DFT results

CsPa2O6 (space group Fd-3m) by r2SCAN meta-GGA => plasma frequency 0.94 eV, rms Fermi velocity 1.11 ×10⁵ m/s, resistivity times mean free path 69.9 ×10⁻¹⁶ Ω m², spin polarisation of current -97 %